Relaxed structures from a DFT study of these cases:
- Si on Ga's site with added H near the interface of Al2O3 on GaN(0001)
- Si on Ga's site near the interface of Al2O3 on GaN(0001)

They can include metastable forms and reference structures, such as a clean host or a free molecule. Learned potentials proposed many of the starting structures, and made any amorphous part.

A periodic cell (Al52Ga74H4N75O79Si, charge -1), relaxed in HSE06:
285
Lattice="11.4785 0 0 -0.4415 11.47 0 -0.3313 -0.3754 23.6772" pbc="T T T"
N 7.864 5.501 0.031
N 0.795 10.091 0.021
N 8.742 2.459 0.102
N 2.524 4.008 0.069
N 10.956 4.79 0.124
N 6.965 8.557 0.146
N 6.54 0.175 0.222
N 0.337 1.687 0.187
N 4.747 6.27 0.162
N 1.687 7.062 0.241
N 3.905 9.367 0.185
N 10.045 7.834 0.277
N 9.16 10.889 0.279
Ga 5.16 1.488 0.665
Ga 2.159 2.196 0.696
Ga 7.355 3.741 0.667
Ga 4.312 4.471 0.742
Ga 2.543 10.631 0.739
Ga 8.3 0.734 0.844
Ga 10.476 3.009 0.765
Ga 1.228 5.247 0.801
Ga 9.577 6.008 0.8
Ga 6.555 6.752 0.766
Ga 3.48 7.575 0.818
Ga 0.345 8.359 0.805
Ga 5.671 9.832 0.822
Ga 10.971 11.337 0.797
Ga 8.688 9.084 0.882
N 5.183 1.446 2.654
N 2.111 2.209 2.666
N 10.503 2.972 2.715
N 7.395 3.735 2.665
N 4.306 4.494 2.702
N 6.526 6.791 2.725
N 0.354 8.334 2.739
N 2.532 10.622 2.714
N 10.961 11.367 2.748
N 8.289 0.694 2.769
N 1.227 5.279 2.75
N 9.615 6.028 2.759
N 3.426 7.567 2.762
N 8.734 9.086 2.813
N 5.653 9.857 2.758
Ga 3.43 0.942 3.338
Ga 5.639 3.219 3.328
Ga 6.507 0.191 3.363
Ga 0.357 1.698 3.355
Ga 8.724 2.489 3.366
Ga 2.55 3.982 3.356
Ga 10.94 4.747 3.381
Ga 7.838 5.504 3.356
Ga 4.759 6.274 3.354
Ga 1.659 7.062 3.385
Ga 10.079 7.81 3.38
Ga 6.96 8.568 3.401
Ga 3.875 9.363 3.368
Ga 0.793 10.095 3.394
Ga 9.177 10.889 3.394
N 6.517 0.183 5.313
N 3.404 0.921 5.301
N 0.354 1.664 5.315
N 8.738 2.472 5.322
N 5.639 3.228 5.291
N 2.529 4.008 5.317
N 10.942 4.741 5.334
N 7.862 5.539 5.311
N 4.735 6.3 5.31
N 6.995 8.583 5.346
N 3.875 9.357 5.319
N 9.184 10.881 5.341
N 1.553 7.153 5.386
N 10.214 7.849 5.386
N 0.749 9.951 5.391
Ga 5.18 1.446 5.947
Ga 4.311 4.502 5.931
Ga 8.283 0.688 5.963
Ga 2.1 2.208 5.975
Ga 10.508 2.947 5.978
Ga 7.407 3.744 5.951
Ga 1.204 5.266 5.995
Ga 9.628 6.016 5.972
Ga 6.523 6.799 5.953
Ga 3.425 7.587 5.959
Si 0.345 8.319 5.979
Ga 8.761 9.105 5.982
Ga 5.649 9.872 5.96
Ga 2.552 10.612 5.98
Ga 10.937 11.37 6
N 0.345 8.314 7.768
N -0.078 -0.098 7.947
N 8.289 0.671 7.917
N 5.171 1.452 7.896
N 2.093 2.203 7.935
N 10.515 2.95 7.939
N 7.41 3.744 7.903
N 4.309 4.513 7.875
N 9.607 6.021 7.914
N 6.535 6.818 7.897
N 3.421 7.578 7.9
N 8.765 9.093 7.924
N 5.632 9.884 7.907
N 2.531 10.627 7.92
N 1.21 5.264 7.956
Ga 8.733 2.455 8.541
Ga 5.631 3.235 8.507
Ga 2.568 3.979 8.545
Ga 4.765 6.299 8.492
Ga 6.974 8.618 8.517
Ga 3.868 9.367 8.543
Ga 6.508 0.207 8.559
Ga 3.42 0.936 8.582
Ga 0.347 1.673 8.631
Ga 10.901 4.741 8.584
Ga 7.836 5.53 8.558
Ga 1.677 7.052 8.552
Ga 10.059 7.787 8.56
Ga 0.79 10.089 8.588
Ga 9.187 10.886 8.582
N 5.628 3.256 10.438
N 4.778 6.323 10.415
N 6.989 8.671 10.449
N 6.482 0.254 10.511
N 3.396 0.925 10.54
N 8.738 2.458 10.48
N 2.599 3.978 10.507
N 7.812 5.538 10.522
N 1.687 7.036 10.534
N 10.08 7.758 10.513
N 3.854 9.377 10.481
N 9.215 10.888 10.526
N 0.342 1.631 10.629
N 10.871 4.743 10.558
N 0.798 10.005 10.551
Ga 1.219 5.217 10.997
Ga 10.473 2.927 11.144
Ga 7.39 3.722 11.051
Ga 4.373 4.56 11.075
Ga 6.508 6.876 11.066
Ga 3.483 7.589 11.078
Ga 8.777 9.11 11.078
Ga 5.63 9.928 11.063
Ga 8.278 0.676 11.17
Ga 5.139 1.526 11.174
Ga 2.117 2.215 11.195
Ga 2.534 10.611 11.198
Ga 9.535 6.023 11.266
Ga 0.338 8.234 11.252
Ga -0.509 11.266 11.285
H 8.314 0.636 12.71
O 1.1 5.029 12.834
O 6.575 7.398 12.831
O 7.311 3.368 12.878
O 4.767 4.782 12.927
O 3.875 7.514 12.884
O 9.08 8.956 12.911
O 5.324 10.003 12.88
O 4.774 1.948 12.954
O 1.84 2.455 13.039
O 10.397 3.002 13.09
O 9.023 6.144 13.137
O -0.241 10.691 13.083
O 2.551 10.835 13.09
O 0.225 7.848 13.164
Al 5.601 3.312 13.748
Al 8.134 7.679 13.652
Al 0.52 3.58 13.782
Al 5.288 8.392 13.8
Al 8.725 2.908 13.883
Al 4.029 6.08 13.913
Al 0.837 6.373 13.936
Al 4.156 10.902 13.943
Al 10.571 9.197 14.06
Al 1.128 11.128 14.295
Al 2.861 2.392 14.506
O 8.656 1.339 14.752
O -0.291 5.24 14.829
O 2.428 6.199 14.759
O 6.969 8.628 14.847
Al 9.335 5.747 14.909
O 5.539 0.471 15.009
O 4.125 3.587 15.007
O 4.247 9.427 14.975
O 5.081 6.875 15.056
O 9.644 7.632 15.104
O 3.056 0.742 15.215
O 0.423 0.779 15.163
O 6.653 2.98 15.229
O 8.966 4.031 15.177
O 0.71 9.624 15.232
O 9.446 10.251 15.203
O 1.367 3.137 15.349
Al 10.149 0.506 15.356
Al 7.026 1.177 15.585
O 7.522 5.948 15.667
Al 7.97 9.642 15.929
Al 6.501 7.331 16.116
Al 7.462 4.226 16.289
Al 4.505 0.841 16.497
Al 2.42 6.487 16.507
O 7.263 11.094 16.545
Al 0.635 1.972 16.621
Al -0.166 5.068 16.628
Al 4.348 3.954 16.732
Al 4.067 9.157 16.661
O 10.337 1.444 16.826
O 2.584 8.213 16.841
O 0.748 6.492 16.904
Al 0.974 9.094 16.885
O 9.726 5.831 16.956
Al 9.615 7.614 17.018
O 7.97 8.283 17.076
O 6.154 1.431 17.201
O 3.823 2.361 17.294
O 5.328 8.058 17.346
O 5.923 4.514 17.376
O 3.235 5.214 17.411
O 10.766 8.901 17.434
O -0.011 3.554 17.496
O 3.98 10.753 17.457
O 8.513 3.82 17.767
Al 9.575 2.462 18.012
Al 7.157 0.361 18.065
O 1.502 1.391 18.11
O 1.551 9.855 18.465
O 8.505 1.186 18.738
Al 9.063 5.36 18.691
Al 3.31 2.327 18.983
O 9.697 7.223 18.995
Al 5.07 7.685 19.062
Al 10.271 9.307 19.116
Al 1.531 -0.02 19.197
Al 5.893 4.645 19.204
O 5.911 10.799 19.244
O 2.134 3.68 19.341
O -0.633 11.022 19.306
Al 0.311 3.474 19.376
O 10.714 4.966 19.426
Al 2.931 5.322 19.37
O 4.649 6.019 19.412
O 3.743 8.818 19.411
O 8.681 10.124 19.351
Al 4.092 10.656 19.353
O 10.565 2.201 19.493
O 1.677 6.647 19.456
O 3.394 0.603 19.59
Al 1.942 8.45 19.644
Al 9.862 0.506 19.673
O 4.806 3.283 19.674
O 7.54 5.207 19.699
Al -0.196 6.668 19.805
O 6.492 8.106 19.936
Al 7.114 9.693 19.867
O 0.114 8.502 20.071
O 1.582 -0.281 21.121
O 6.737 2.11 21.331
O 0.536 3.638 21.298
O 3.051 5.135 21.292
O 3.975 10.623 21.312
O 9.315 0.631 21.402
O 3.397 2.286 21.532
O 5.808 4.784 21.519
O 10.776 6.317 21.543
O 2.04 8.657 21.459
Al 5.241 2.95 21.559
O 8.968 3.862 21.577
Al 7.605 5.134 21.65
O 7.245 9.76 21.633
Al 3.161 0.457 21.669
O 8.017 6.925 21.716
O 4.826 7.648 21.736
O 10.026 9.264 21.726
Al 0.477 9.597 21.755
Al 8.347 2.141 21.896
Al 2.234 3.647 21.859
Al 10.609 4.523 21.921
Al 6.63 8.072 21.889
Al 4.478 5.901 21.98
Al 3.661 9.009 22.008
Al 9.625 7.527 22.13
Al 8.768 10.48 22.138
H -0.019 1.285 22.845
H 6.245 -0.233 22.881
H 1.361 6.706 22.899
N 3.093 0.512 23.639
N 5.258 2.87 23.633

A periodic cell (Al52Ga74H4N75O79Si, charge -1), relaxed in HSE06:
285
Lattice="11.4785 0 0 -0.4415 11.47 0 -0.3313 -0.3754 23.6772" pbc="T T T"
N 7.858 5.494 0.03
N 0.794 10.097 0.005
N 8.743 2.456 0.108
N 2.532 4 0.069
N 10.955 4.781 0.093
N 6.959 8.552 0.138
N 6.54 0.174 0.229
N 0.341 1.693 0.176
N 4.754 6.262 0.152
N 1.695 7.056 0.211
N 3.912 9.368 0.166
N 10.039 7.83 0.26
N 9.151 10.889 0.259
Ga 5.16 1.483 0.675
Ga 2.161 2.194 0.697
Ga 7.357 3.736 0.672
Ga 4.312 4.471 0.745
Ga 2.55 10.628 0.716
Ga 8.302 0.731 0.844
Ga 10.479 3.011 0.759
Ga 1.223 5.239 0.769
Ga 9.58 5.997 0.772
Ga 6.556 6.749 0.763
Ga 3.489 7.575 0.789
Ga 0.346 8.354 0.766
Ga 5.671 9.829 0.818
Ga 10.962 11.343 0.767
Ga 8.683 9.085 0.857
N 5.187 1.448 2.663
N 2.116 2.207 2.666
N 10.507 2.974 2.71
N 7.398 3.734 2.671
N 4.308 4.497 2.705
N 1.227 5.261 2.706
N 9.616 6.011 2.717
N 6.533 6.791 2.722
N 3.448 7.572 2.719
N 0.361 8.335 2.682
N 2.553 10.629 2.674
N 10.952 11.383 2.704
N 8.291 0.696 2.768
N 8.724 9.099 2.774
N 5.655 9.859 2.753
Ga 3.431 0.937 3.337
Ga 5.641 3.223 3.332
Ga 1.672 7.054 3.319
Ga 10.074 7.808 3.314
Ga 0.799 10.108 3.328
Ga 6.512 0.189 3.364
Ga 0.357 1.695 3.351
Ga 8.732 2.489 3.365
Ga 2.547 3.987 3.352
Ga 10.946 4.754 3.37
Ga 7.849 5.508 3.351
Ga 4.761 6.283 3.351
Ga 6.967 8.572 3.397
Ga 3.873 9.361 3.355
Ga 9.186 10.886 3.381
N 6.522 0.187 5.312
N 3.409 0.927 5.296
N 0.354 1.671 5.308
N 8.746 2.475 5.319
N 5.642 3.235 5.29
N 2.528 4.012 5.311
N 10.948 4.751 5.322
N 7.869 5.542 5.302
N 4.74 6.311 5.304
N 1.594 7.121 5.252
N 10.173 7.84 5.251
N 6.999 8.592 5.338
N 3.874 9.363 5.304
N 0.766 10.007 5.258
N 9.193 10.883 5.327
Ga 5.181 1.448 5.945
Ga 7.417 3.754 5.945
Ga 4.309 4.515 5.926
Ga 6.53 6.807 5.947
Ga 3.392 7.589 5.942
Ga 8.299 0.682 5.96
Ga 2.101 2.213 5.972
Ga 10.52 2.962 5.975
Ga 1.211 5.311 5.978
Ga 9.648 6.059 5.953
Si 0.351 8.324 5.954
Ga 8.798 9.087 5.963
Ga 5.645 9.869 5.955
Ga 2.521 10.602 5.963
Ga -0.513 11.346 5.982
N -0.064 -0.085 7.933
N 8.304 0.672 7.911
N 5.178 1.46 7.888
N 2.1 2.213 7.93
N 10.526 2.971 7.933
N 7.418 3.749 7.889
N 4.313 4.524 7.868
N 1.226 5.279 7.943
N 9.611 6.039 7.898
N 6.544 6.822 7.888
N 3.42 7.579 7.888
N 8.771 9.092 7.907
N 5.626 9.885 7.899
N 2.528 10.64 7.907
Ga 6.516 0.208 8.547
Ga 8.744 2.464 8.531
Ga 5.638 3.247 8.497
Ga 2.569 3.992 8.549
Ga 4.771 6.315 8.493
Ga 6.983 8.627 8.513
Ga 3.849 9.37 8.546
Ga 3.423 0.94 8.585
Ga 0.351 1.682 8.631
Ga 10.914 4.776 8.582
Ga 7.851 5.537 8.556
Ga 1.693 7.054 8.625
Ga 10.04 7.79 8.641
Ga 9.212 10.875 8.582
Ga 0.8 10.121 8.666
N 0.343 8.315 8.853
N 5.636 3.273 10.419
N 4.809 6.335 10.415
N 6.977 8.688 10.443
N 6.493 0.26 10.493
N 3.418 0.957 10.541
N 8.742 2.472 10.466
N 2.606 3.976 10.512
N 7.815 5.527 10.516
N 3.845 9.392 10.492
N 9.227 10.896 10.535
N 0.342 1.68 10.63
N 10.882 4.77 10.558
N 9.936 7.733 10.627
N 1.79 6.968 10.661
N 0.84 10.183 10.656
Ga 0.341 8.279 10.86
Ga 7.39 3.728 11.05
Ga 10.472 2.962 11.138
Ga 4.381 4.575 11.068
Ga 1.236 5.214 11.055
Ga 6.537 6.884 11.07
Ga 3.517 7.594 11.127
Ga 8.749 9.13 11.145
Ga 5.627 9.933 11.05
Ga 8.288 0.687 11.154
Ga 5.161 1.544 11.157
Ga 2.127 2.227 11.221
Ga -0.067 -0.147 11.342
Ga 9.52 6.019 11.32
Ga 2.56 10.658 11.256
H 8.319 0.672 12.696
O 6.636 7.394 12.839
O 4.837 1.948 12.927
O 7.318 3.39 12.88
O 4.751 4.779 12.925
O 1.068 5.021 12.875
O 3.942 7.515 12.915
O 5.375 9.98 12.879
O 9.062 9.016 12.976
O 1.828 2.468 13.076
O 10.374 3.011 13.084
O -0.253 10.786 13.146
O 2.598 10.883 13.146
O 9.014 6.105 13.173
O 0.187 7.876 13.291
Al 5.6 3.316 13.741
Al 8.188 7.678 13.693
Al 0.475 3.6 13.813
Al 5.346 8.358 13.813
Al 8.713 2.896 13.891
Al 4.025 6.073 13.935
Al 0.805 6.401 13.949
Al 4.212 10.845 13.934
Al 10.626 9.229 14.021
Al 1.146 11.202 14.339
Al 2.799 2.447 14.579
O 8.641 1.318 14.755
O -0.32 5.23 14.848
O 2.42 6.203 14.767
Al 9.311 5.715 14.941
O 6.973 8.601 14.881
O 5.497 0.464 15.014
O 4.108 3.606 15.018
O 4.286 9.393 14.981
O 5.101 6.834 15.076
O 9.562 7.581 15.147
O 0.397 0.842 15.179
O 6.636 2.965 15.23
O 8.96 3.992 15.211
O 2.99 0.816 15.291
O 0.755 9.72 15.285
O 9.476 10.229 15.254
Al 10.139 0.491 15.37
O 1.318 3.192 15.4
Al 7.002 1.156 15.579
O 7.514 5.907 15.729
Al 7.985 9.619 15.949
Al 6.504 7.306 16.144
Al 7.45 4.191 16.318
Al 4.47 0.843 16.5
Al 2.406 6.474 16.515
O 7.244 11.074 16.538
Al -0.17 5.023 16.631
Al 0.6 1.965 16.652
Al 4.346 3.958 16.744
Al 4.061 9.137 16.661
O 10.309 1.401 16.865
O 2.566 8.205 16.86
Al 0.984 9.14 16.904
O 9.732 5.8 17.006
O 0.757 6.415 16.959
Al 9.604 7.586 17.027
O 7.964 8.279 17.125
O 6.135 1.415 17.198
O 3.815 2.372 17.314
O 5.917 4.489 17.403
O 3.244 5.219 17.432
O 5.314 8.037 17.361
O 10.786 8.856 17.447
O -0.065 3.522 17.536
O 3.957 10.739 17.452
O 8.493 3.794 17.801
Al 9.559 2.441 18.037
Al 7.142 0.344 18.057
O 1.476 1.403 18.147
O 1.559 9.865 18.494
Al 9.061 5.334 18.712
O 8.479 1.164 18.757
Al 3.311 2.328 19
O 9.698 7.21 19.032
Al 5.061 7.668 19.072
Al 10.265 9.278 19.12
Al 1.517 -0.017 19.219
Al 5.89 4.629 19.219
O 5.897 10.775 19.232
Al 4.077 10.647 19.342
O -0.64 10.998 19.318
Al 0.304 3.435 19.393
O 2.129 3.675 19.356
Al 2.922 5.317 19.372
O 4.645 6.004 19.444
O 3.74 8.807 19.431
O 8.678 10.106 19.362
O 10.543 2.174 19.524
O 10.698 4.932 19.496
O 1.676 6.64 19.482
O 3.391 0.603 19.598
Al 9.846 0.479 19.674
O 4.809 3.267 19.696
O 7.533 5.197 19.717
Al 1.938 8.443 19.651
Al -0.191 6.653 19.812
O 6.489 8.084 19.939
Al 7.103 9.673 19.852
O 0.116 8.496 20.084
O 1.575 -0.272 21.133
O 0.538 3.596 21.314
O 3.042 5.127 21.303
O 3.975 10.624 21.312
O 9.305 0.619 21.406
O 6.727 2.084 21.358
O 3.402 2.279 21.544
O 5.805 4.765 21.532
O 2.038 8.661 21.464
Al 5.239 2.938 21.569
O 8.954 3.848 21.581
O 10.788 6.317 21.556
O 7.228 9.75 21.623
Al 3.165 0.454 21.668
Al 7.599 5.122 21.654
O 8.012 6.913 21.719
O 4.823 7.638 21.736
O 10.016 9.257 21.722
Al 0.471 9.596 21.743
Al 8.344 2.127 21.898
Al 2.236 3.634 21.86
Al 10.605 4.513 21.879
Al 6.624 8.061 21.881
Al 4.477 5.89 21.967
Al 3.665 9.006 21.99
Al 9.621 7.52 22.114
Al 8.751 10.467 22.121
H -0.007 1.31 22.834
H 6.242 -0.228 22.887
H 1.372 6.694 22.87
N 3.096 0.515 23.641
N 5.259 2.864 23.653

A periodic cell (Al52Ga74H4N75O79Si, net moment 1 μB), relaxed in HSE06:
285
Lattice="11.4785 0 0 -0.4415 11.47 0 -0.3313 -0.3754 23.6772" pbc="T T T"
N 7.862 5.5 0.046
N 0.794 10.091 0.035
N 8.74 2.458 0.114
N 2.522 4.008 0.08
N 10.954 4.789 0.133
N 6.538 0.174 0.234
N 0.335 1.686 0.2
N 4.745 6.269 0.174
N 6.964 8.556 0.157
N 3.902 9.367 0.194
N 1.685 7.062 0.253
N 10.043 7.833 0.289
N 9.158 10.889 0.288
Ga 5.158 1.486 0.672
Ga 2.158 2.197 0.702
Ga 7.353 3.74 0.673
Ga 4.31 4.47 0.749
Ga 2.542 10.63 0.745
Ga 8.299 0.733 0.85
Ga 10.474 3.009 0.771
Ga 1.225 5.246 0.806
Ga 9.575 6.007 0.805
Ga 6.553 6.752 0.772
Ga 3.478 7.575 0.824
Ga 0.342 8.358 0.812
Ga 5.669 9.831 0.827
Ga 10.969 11.336 0.803
Ga 8.686 9.083 0.888
N 5.181 1.444 2.665
N 2.11 2.208 2.675
N 10.503 2.972 2.724
N 7.395 3.734 2.676
N 4.304 4.494 2.713
N 6.525 6.79 2.735
N 0.353 8.333 2.748
N 2.531 10.621 2.723
N 8.288 0.693 2.777
N 1.226 5.278 2.759
N 9.615 6.027 2.768
N 3.425 7.566 2.771
N 8.733 9.085 2.822
N 5.651 9.855 2.765
N 10.96 11.366 2.756
Ga 3.428 0.941 3.342
Ga 5.638 3.218 3.331
Ga 6.506 0.19 3.367
Ga 0.356 1.697 3.359
Ga 8.724 2.487 3.369
Ga 2.549 3.982 3.361
Ga 10.94 4.746 3.386
Ga 7.837 5.503 3.359
Ga 4.758 6.273 3.357
Ga 1.658 7.061 3.389
Ga 10.078 7.809 3.384
Ga 6.958 8.567 3.404
Ga 3.874 9.362 3.371
Ga 0.792 10.094 3.398
Ga 9.176 10.888 3.398
N 6.516 0.183 5.316
N 3.403 0.921 5.305
N 0.353 1.663 5.32
N 8.739 2.472 5.326
N 5.638 3.228 5.295
N 2.527 4.007 5.322
N 10.941 4.741 5.34
N 7.861 5.538 5.315
N 4.734 6.301 5.314
N 6.994 8.583 5.349
N 3.874 9.358 5.323
N 9.184 10.881 5.346
N 1.552 7.151 5.391
N 10.213 7.849 5.39
N 0.749 9.951 5.396
Ga 5.179 1.445 5.95
Ga 4.31 4.502 5.932
Ga 8.283 0.687 5.965
Ga 2.099 2.207 5.979
Ga 10.508 2.947 5.981
Ga 7.407 3.744 5.953
Ga 1.203 5.265 5.998
Ga 9.627 6.016 5.974
Ga 6.522 6.799 5.955
Ga 3.425 7.587 5.962
Si 0.345 8.318 5.983
Ga 8.761 9.105 5.984
Ga 5.649 9.871 5.961
Ga 2.551 10.612 5.983
Ga 10.937 11.369 6.003
N 0.346 8.313 7.771
N -0.076 -0.099 7.948
N 8.29 0.671 7.916
N 5.171 1.451 7.896
N 2.093 2.203 7.937
N 10.517 2.949 7.94
N 7.412 3.743 7.901
N 4.309 4.513 7.874
N 9.607 6.021 7.914
N 6.536 6.816 7.896
N 3.422 7.577 7.9
N 8.767 9.092 7.923
N 5.633 9.883 7.905
N 2.531 10.627 7.92
N 1.211 5.263 7.957
Ga 8.734 2.454 8.542
Ga 5.632 3.235 8.507
Ga 2.57 3.979 8.548
Ga 4.766 6.298 8.493
Ga 6.974 8.617 8.518
Ga 3.869 9.367 8.544
Ga 6.509 0.205 8.559
Ga 3.421 0.936 8.585
Ga 0.348 1.672 8.634
Ga 10.901 4.741 8.585
Ga 7.836 5.529 8.559
Ga 1.678 7.052 8.553
Ga 10.058 7.786 8.562
Ga 0.791 10.089 8.59
Ga 9.188 10.886 8.583
N 5.629 3.257 10.433
N 4.778 6.322 10.414
N 6.99 8.67 10.447
N 6.485 0.252 10.505
N 3.396 0.926 10.538
N 8.739 2.458 10.478
N 2.598 3.98 10.506
N 7.813 5.538 10.52
N 1.688 7.037 10.53
N 10.082 7.758 10.511
N 3.854 9.378 10.478
N 0.799 10.006 10.549
N 9.216 10.888 10.524
N 0.344 1.633 10.628
N 10.872 4.744 10.555
Ga 1.22 5.22 10.999
Ga 10.473 2.928 11.147
Ga 7.39 3.722 11.052
Ga 4.375 4.558 11.076
Ga 6.509 6.874 11.069
Ga 3.486 7.59 11.078
Ga 8.777 9.11 11.081
Ga 5.632 9.927 11.065
Ga 8.279 0.676 11.172
Ga 5.144 1.524 11.169
Ga 2.12 2.216 11.202
Ga 2.536 10.613 11.201
Ga 9.535 6.024 11.267
Ga 0.339 8.236 11.254
Ga -0.509 11.267 11.288
H 8.321 0.632 12.711
O 1.097 5.036 12.832
O 6.581 7.398 12.831
O 4.788 1.941 12.944
O 7.313 3.369 12.874
O 4.765 4.779 12.924
O 3.878 7.512 12.881
O 9.084 8.956 12.909
O 5.323 10.003 12.878
O 1.839 2.463 13.041
O 10.395 3.008 13.084
O 9.03 6.143 13.13
O -0.238 10.697 13.082
O 2.552 10.835 13.087
O 0.229 7.85 13.157
Al 5.6 3.307 13.747
Al 8.14 7.679 13.656
Al 0.514 3.591 13.787
Al 5.291 8.392 13.803
Al 8.722 2.908 13.886
Al 4.031 6.079 13.913
Al 0.839 6.378 13.94
Al 4.157 10.903 13.943
Al 10.572 9.201 14.064
Al 1.129 11.13 14.302
Al 2.847 2.395 14.52
O 8.657 1.337 14.751
O -0.289 5.237 14.828
O 2.432 6.199 14.758
O 6.971 8.628 14.847
Al 9.337 5.745 14.909
O 5.538 0.472 15.01
O 4.122 3.583 15.004
O 4.249 9.428 14.974
O 5.084 6.875 15.054
O 9.645 7.63 15.1
O 3.053 0.74 15.212
O 0.422 0.777 15.173
O 6.656 2.98 15.225
O 8.969 4.03 15.177
O 0.707 9.619 15.231
O 9.446 10.252 15.203
Al 10.148 0.506 15.365
O 1.358 3.139 15.353
Al 7.026 1.176 15.586
O 7.525 5.949 15.662
Al 7.969 9.643 15.931
Al 6.503 7.331 16.118
Al 7.463 4.227 16.288
Al 4.506 0.84 16.498
Al 2.424 6.49 16.506
O 7.264 11.096 16.549
Al 0.629 1.976 16.632
Al -0.161 5.072 16.631
Al 4.345 3.955 16.73
Al 4.07 9.16 16.662
O 10.333 1.452 16.832
O 2.588 8.216 16.843
O 0.748 6.505 16.89
Al 0.972 9.086 16.886
O 9.729 5.83 16.958
Al 9.614 7.612 17.019
O 7.969 8.282 17.076
O 6.154 1.434 17.202
O 3.819 2.361 17.291
O 5.328 8.058 17.349
O 5.921 4.517 17.372
O 3.23 5.213 17.413
O 10.763 8.901 17.436
O -0.003 3.562 17.506
O 3.979 10.754 17.461
O 8.509 3.822 17.77
Al 9.564 2.46 18.022
Al 7.153 0.361 18.069
O 1.506 1.397 18.12
O 1.547 9.851 18.47
O 8.5 1.183 18.748
Al 9.061 5.359 18.696
Al 3.296 2.322 18.976
O 9.694 7.22 19.001
Al 5.068 7.685 19.064
Al 10.271 9.31 19.117
Al 1.529 -0.022 19.203
Al 5.889 4.642 19.198
O 5.908 10.799 19.25
O -0.634 11.025 19.311
Al 0.307 3.474 19.383
O 2.132 3.68 19.356
O 10.707 4.964 19.445
Al 2.928 5.323 19.376
O 4.647 6.018 19.419
O 3.741 8.817 19.423
O 8.681 10.122 19.369
Al 4.09 10.655 19.358
O 10.56 2.203 19.5
O 1.67 6.646 19.459
O 3.39 0.603 19.6
Al 1.938 8.45 19.65
Al 9.859 0.506 19.683
O 4.802 3.281 19.677
O 7.534 5.203 19.706
Al -0.202 6.668 19.815
O 6.487 8.107 19.947
Al 7.11 9.694 19.876
O 0.108 8.504 20.081
O 1.578 -0.282 21.133
O 6.732 2.107 21.348
O 0.533 3.632 21.311
O 3.046 5.138 21.303
O 3.973 10.623 21.324
O 9.315 0.632 21.414
O 5.803 4.781 21.537
O 2.035 8.653 21.469
O 3.399 2.285 21.551
Al 5.236 2.95 21.558
O 8.963 3.862 21.591
O 10.775 6.319 21.556
O 7.241 9.759 21.644
Al 3.16 0.457 21.674
Al 7.6 5.132 21.651
O 8.014 6.922 21.728
O 10.026 9.263 21.746
O 4.824 7.647 21.752
Al 0.473 9.595 21.762
Al 8.344 2.139 21.905
Al 2.233 3.646 21.863
Al 10.606 4.523 21.924
Al 6.626 8.071 21.894
Al 4.475 5.9 21.987
Al 3.657 9.008 22.012
Al 9.622 7.527 22.139
Al 8.766 10.479 22.144
H 6.243 -0.235 22.892
H -0.02 1.285 22.858
H 1.357 6.706 22.912
N 3.09 0.512 23.653
N 5.257 2.868 23.651
